Calculated properties

non-crystalline In2O3, In atom (bonded to 5 O; 2.17 Å from the defect) at an O vacancy (charge +2; the missing O was bonded to 4 In; nearest metals In at 2.1 Å, In at 2.2 Å, In at 2.3 Å, In at 2.7 Å and In at 3.5 Å); HSE06 on r2SCAN geometries (remark: such values missed their lab check, which had only other elements; a learned potential made the glass; the structure isn't a minimum in HSE06; includes a lasting rearrangement of the glass); ¹¹⁵In NMR quadrupolar coupling parameter C_Q -160 MHz
InGaZnO4 (amorphous, quench rate = 270 K/ps), In atom (bonded to 5 O; 3.96 Å from the defect) at interstitial H (charge -1; as H on metal; nearest metals In at 1.8 Å, In at 1.9 Å, In at 2.6 Å, Zn at 3.2 Å and In at 3.6 Å); r2SCAN meta-GGA (remark: such values missed their lab check, which had only other elements; a learned potential made the glass; usually not the lowest form at this charge); ¹¹⁵In NMR quadrupolar coupling parameter C_Q 233 MHz; electric field gradient asymmetry parameter 0.65
amorphous In-Ga-O with In:Ga = 1:1, In atom (bonded to 5 O and 1 H; to 6 O without the defect; 2.02 Å from the defect) at an O vacancy holding one H (charge -1; as H on metal; the missing O was bonded to 3 In and 1 Ga; nearest metals Ga at 1.7 Å, In at 1.8 Å, In at 2.5 Å, Ga at 3.6 Å and Ga at 3.7 Å); HSE06 on r2SCAN geometries (remark: such values missed their lab check, which had only other elements; a learned potential made the glass; metals trap two of the electrons, and in HSE06 such forms are almost never as stable as charge +1); ¹¹⁵In NMR quadrupolar coupling parameter C_Q -271 MHz
amorphous In-Ga-O with In:Ga = 3:1, In atom (bonded to 5 O; to 6 O without the defect; 2.57 Å from the defect) at an O vacancy (charge +2; the missing O was bonded to 4 In; nearest metals In at 2.4 Å, In at 2.5 Å, In at 2.6 Å, In at 3.1 Å and In at 3.2 Å); LAK on r2SCAN geometries (remark: such values missed their lab check, which had only other elements; a learned potential made the glass; includes a lasting rearrangement of the glass); ¹¹⁵In NMR quadrupolar coupling parameter C_Q -195 MHz
amorphous multicomponent oxide with In, Ga and Zn cations in a mole ratio of 10:1:1, In atom (bonded to 6 O at 2.10 to 2.27 Å), defect-free, quenched sample 4; HSE06 on r2SCAN geometries (remark: such values missed their lab check, which had only other elements; a learned potential made the glass); ¹¹⁵In NMR quadrupolar coupling parameter C_Q 147 MHz
amorphous multicomponent oxide with In, Ga and Zn cations in a mole ratio of 3:1:2, In atom (bonded to 4 O and 1 H; to 5 O without the defect; 1.87 Å from the defect) at an O vacancy holding one H (charge -1; as H on metal; the missing O was bonded to 4 In; nearest metals In at 1.9 Å, In at 2.0 Å, In at 2.3 Å, In at 2.3 Å and Ga at 3.5 Å); r2SCAN meta-GGA (remark: such values missed their lab check, which had only other elements; a learned potential made the glass; metals trap two of the electrons, and in HSE06 such forms are almost never as stable as charge +1); ¹¹⁵In NMR quadrupolar coupling parameter C_Q -89 MHz; electric field gradient asymmetry parameter 0.11
amorphous In-Ga-Zn oxide (In:Ga:Zn = 2:1:1), In atom (with a share of the trapped electrons; neighbours O at 2.14, 2.23, 2.23 and 2.54 Å; nearest metal Ga at 2.80 Å; 1.75 Å from the defect) at an O vacancy holding one H (charge -1; as H on metal; the missing O was bonded to 2 In and 1 Ga; nearest metals Ga at 1.5 Å, In at 1.7 Å, In at 2.3 Å, Ga at 3.8 Å and In at 3.9 Å); LAK on r2SCAN geometries (remark: such values missed their lab check, which had only other elements; a learned potential made the glass; metals trap two of the electrons, and in HSE06 such forms are almost never as stable as charge +1); ¹¹⁵In NMR quadrupolar coupling parameter C_Q -378 MHz; electric field gradient asymmetry parameter 0.31
amorphous multicomponent oxide with In, Ga and Zn cations in a mole ratio of 5:1:3, In atom (bonded to 6 O at 2.11 to 2.35 Å), defect-free, quenched sample 2; r2SCAN meta-GGA (remark: such values missed their lab check, which had only other elements; a learned potential made the glass; the sign means little, as η is near 1); ¹¹⁵In NMR quadrupolar coupling parameter C_Q 127 MHz; electric field gradient asymmetry parameter 0.90